Crystal, Space group, Case, Theory, Result
Ba₃BiO, "Pm3̄m, #221", +1% biaxial strain in the (111) plane, DFT (r2SCAN), "density of states within about 0.2 eV of the Fermi level 0.530 states/eV per atom; energy relative to the unstrained cell 1.295 meV/atom; mean in-plane stress, positive in tension 0.748 GPa"
HgGeBi2, I-42d, -, DFT (LDA), calculated band gap 0.0 eV